gaseous SiH2(NMe2) (name: (dimethylamido)dihydridosilicon) was studied in binary-encounter-Bethe (BEB) theory on G0W0 levels//ωB97X-D3(BJ) (remark: not checked against measurements), where its total electron ionization cross section at 50 eV equals 12.4 Å², its total electron ionization cross section at 70 eV equals 12.9 Å², its total electron ionization cross section at 100 eV equals 12.3 Å², its total electron ionization cross section at 200 eV equals 9.47 Å², its total electron ionization cross section at 500 eV equals 5.43 Å² and its total electron ionization cross section at 1000 eV equals 3.26 Å².
The etch step F(g) → F (on the site's own Si), with the surface's Si-Si parted (the first reaction of F• near the Si-Ge dimer bond of (*GeF)(*Si)2SiF) on Si0.5Ge0.5(100)-(2×1), with one F on each dimer atom (at a site where one Si atom starts bonded to F at 1.59, Si at 2.35, Si at 2.36, Ge at 2.47 Å, 1.22 nm² cell) was studied in r2SCAN+rVV10 (remark: this method missed its lab check on barriers; a barrierless path may exist; a lower path may exist; another bond may react more easily; its electronic state is in doubt; one random arrangement of the alloy; semilocal DFT tends to lower or remove radicals' barriers; the etchant has already bound at the start; the saddle covers only part of the step; the saddle may be that of another motion), where its backward reaction barrier equals 0.87 eV.
Within r²SCAN, a vacancy of Ge next to interstitial Li in diamond-cubic Ge (Fd-3m) (net spin 2 μB at charge -1 and 1 μB at charge -2) (remark: the spin is unsure; depends on the cell's size; less sure for a partly filled level) is found to have a ΔQ (-1/-2) of 1.13 amu^½ Å and a largest atom displacement on changing charge state, -1/-2 of 0.05 Å.
Within ωB97M-V/SMD//B3LYP-D4, Ge–Si bond oxidation in Ge(OH)2F-SiH3 (SiGe model cluster) by aqueous HO2⁻ (3 extra explicit H2O, [etchant] = 1 M, multistep oxidation, not the lowest path found) (remark: this method missed its lab check; rough, as a constrained structure stands in for a saddle; ωB97M-V's barriers for Ge and SiGe are far above those from measured etch rates) is found to have a Gibbs free energy barrier at 25 °C (largest rise from the reactants or any preceding minimum) of 91.6 kJ/mol.
Within ωB97M-V/SMD//B3LYP-D4, the Ge-Ge bond-breaking attack of OH⁻(aq) on the Ge(GeH3)2F-GeH3 cluster model of germanium (extra explicit waters: 3, etchant: 1 M, mechanism: associative) (remark: this method missed its lab check; no saddle was found, so a constrained structure stands in for it) is found to have an electronic energy of TS1 (Ge–O bond formation) relative to the isolated reactants of -31.0 kJ/mol and a second-transition-state electronic energy ΔE measured from the isolated reactants (Ge–Ge bond scission) of 6.6 kJ/mol.
Within ωB97M-V/C-PCM//B3LYP-D4, Ge–Ge bond rupture on H₂O attack in aqueous medium (germanium represented by the cluster GeH2(GeH3)–GeH3) (in neat water with 2 additional explicit waters, direct route without adduct formation) (remark: this method missed its lab check; ωB97M-V's barriers for Ge and SiGe are far above those from measured etch rates) is found to have a Gibbs free energy barrier at 25 °C (largest rise from the reactants or any preceding minimum) of 194.2 kJ/mol and a log10 k (Eyring, per bond, k in s⁻¹, 25 °C, pure water) of -21.2.
Within harmonic transition-state theory on optB88-vdW//rev-vdW-DF2, the reaction SiH3Cl* → SiH2Cl* + H* on Si-terminated C54-TiSi2(111) precovered with 15.4 F per nm² (1.36 nm² cell) (remark: the same calculation in rev-vdW-DF2 missed its lab check on clean surfaces' barriers; the layer has a lower arrangement that the search missed; the barrier may be too high, as the path starts above the reactants' lowest state; the surface itself rearranges; counts from the reactant's rearranged layer; the top may be too high, as its layer is in a higher form than the reactant's; may include a further rebuilding of the surface) is found to have a base-10 logarithm of the reaction probability per incident gas molecule at 300 °C, if not blocked by the layer of -20.6.
Within PBE0-D3(BJ)//ωB97X-D3(BJ), the gas-phase dissociative ionization e⁻ + MnCp(CO)2(CNMe) → MnCp(CO)2 + CNMe⁺ + 2 e⁻ (CNMe: methyl isocyanide) (remark: the double hybrid and the other functionals disagree; a ground state's spin is unsure) is found to have a 0 K thermochemical limit for the reaction of 13.17 eV.
Sn-doped InAlP2 (P-4m2, 1.4×10²¹ cm⁻³, 12.5% of In sites substituted) (ordered alloy, neutral dopants in a periodic supercell, undoped r2SCAN lattice parameters, without SOC) was studied in HSE06 on r2SCAN geometries (remark: this method missed its lab check), where its computed band-gap change ΔE_g for jellium electron doping of the pure host to the same carrier concentration equals -0.070 eV.
An ordered monolayer of the phosphonic acid C4H11O3P (R-PO(OH)2 → RPO3H* + ½ H2, R = butyl) on clean NiAl(110) surface (3.46 molecules/nm², 2 per cell) was studied in BEEF-vdW on rev-vdW-DF2 geometries (remark: this kind of calculation missed its lab check; such changes were mostly too negative), where its coating-induced work function change equals -1.66 eV.
Within r2SCAN on HSE06 geometries, Mo on Sn's site in rutile SnO2 (P42/mnm) (charge +1, spin 1/2, about D2h symmetry, nucleus: Sn with 6 O at 2.05 to 2.10 Å, 3.21 Å from the atom with the most spin, mean of 2 alike) is found to have a net unpaired spin inside the atomic Voronoi polyhedron of 0.021 electrons.
A Ga atom (bonded to 4 O; 2.67 Å from the defect) at an O vacancy holding one H (charge +1; as H on metal; the missing O was bonded to 1 Ga and 3 Zn; nearest metals Zn at 1.8 Å, Zn at 1.8 Å, Zn at 2.2 Å, Ga at 2.7 Å and Zn at 3.3 Å) in amorphous In-Ga-Zn oxide (In:Ga:Zn = 1:1:2) was studied in HSE06 on r2SCAN geometries (remark: such values missed their lab check; a learned potential made the glass), where its C_Q (e²qQ/h) of ⁷¹Ga equals -25.4 MHz.